Computed values

Q: What does r²SCAN give for Sc2HfSe4 [C2/m]?
A: The real part of the dielectric function at 633 nm is 1.8 and the dielectric loss factor ε″ at 633 nm wavelength is 4.1.